DFT results

V2NiO6 in P21/c by r2SCAN => lowest optical phonon frequency at Γ 131 cm-1
Ti2GaCu2LiO8 in Imm2 by r2SCAN+U => lowest optical phonon frequency at Γ 93 cm-1
YWMoO6 in P312 by r2SCAN => lowest optical phonon frequency at Γ 109 cm-1
Ti5Cr4GeO18 in P-1 by r2SCAN+U => lowest optical phonon frequency at Γ 139 cm-1
K2Mg3Te4 in Cm by r2SCAN+rVV10 => lowest optical phonon frequency at Γ 37 cm-1, highest zone-centre phonon wavenumber with the longitudinal-optical (LO) correction 321 cm-1, mean wavenumber of the polar vibrational modes 65 cm-1
Ni2SiO4 in Fd-3m by r2SCAN+U => lowest optical phonon frequency at Γ 169 cm-1
β-FeB4O7 by r2SCAN+U => lowest optical phonon frequency at Γ 160 cm-1
KRuO3 in P63/mmc by r2SCAN => lowest optical phonon frequency at Γ 73 cm-1